Calculated properties

Al₂Te₅ [C2/m], free carriers (electrons) by HSE06 + spin-orbit coupling -> 300 K Seebeck coefficient when doped to 1e+18 carriers per cubic centimeter -436 μV/K, 300 K Seebeck coefficient when doped to 1e+19 carriers per cubic centimeter -243 μV/K, 300 K Seebeck coefficient when doped to 1e+20 carriers per cubic centimeter -95 μV/K, 300 K Seebeck coefficient when doped to 1e+21 carriers per cubic centimeter -39 μV/K